{"compound": "InGaZnO4 with an amorphous structure", "system": "O atom (bonded to 2 In and 1 Ga; 2.55 Å from the defect) at an O vacancy holding one H (charge -1; as H on metal; the missing O was bonded to 3 In and 1 Zn; nearest metals Zn at 1.7 Å, In at 2.0 Å, In at 2.3 Å, In at 2.3 Å and Zn at 3.0 Å)", "method": "r²SCAN", "remark": "such values missed their lab check; a learned potential made the glass; it may ionize in a larger cell; metals trap two of the electrons, and in HSE06 such forms are almost never as stable as charge +1", "C_Q (e²qQ/h) of ¹⁷O [MHz]": 3.90, "η (EFG)": 0.09}
{"compound": "a-SiO2 (4.1 OH/nm²)", "system": "band of the O-H stretch of weakly hydrogen-bonded OH bonded to Si (one mode per cell) at the reacting site after the step O-H* + SiCl4 → O-SiCl3* + HCl, supercell cross-section 1.5 nm²", "method": "GGA-PBEsol", "remark": "such values missed their lab check in r2SCAN+rVV10; one small patch, and a learned potential made the glass; the product may have lower forms", "harmonic frequency [cm-1]": 3500}
{"compound": "cluster of 2 Ni atoms on Ru(0001) precovered with 0.25 ML of O at hcp sites in a (2×2) pattern", "system": "most stable structure located, not reacted with the substrate", "method": "RPBE", "remark": "the same calculation in r2SCAN+rVV10 missed its lab check", "island binding energy per atom with respect to well-separated adatoms (> 0 if bound) [eV]": 0.07, "energy required to detach a single atom from the cluster onto the bare surface as an isolated adatom [eV]": 0.15, "E/atom above the bulk metal [eV]": 1.03, "energy released per atom on forming the adsorbed cluster from free gas-phase atoms (positive if exothermic) [eV]": 3.10}
{"compound": "polar orthorhombic hafnium(IV) oxide", "space_group": "Pca21, no. 29", "system": "Cr at an interstitial site, best-case growth conditions for incorporation, μ_Cr = 0 eV with the elemental standard state as zero", "method": "r²SCAN with HSE06 band edges", "remark": "a lower state may be missing; not checked against measurements", "formation energy (charge +3, Fermi level at VBM) [eV]": -6.73, "formation energy (charge +2, Fermi level at VBM) [eV]": -3.06, "formation energy (charge +1, Fermi level at VBM) [eV]": 0.83, "formation energy (charge 0, Fermi level at VBM) [eV]": 5.59, "E_form (EF at midgap) [eV]": 2.39}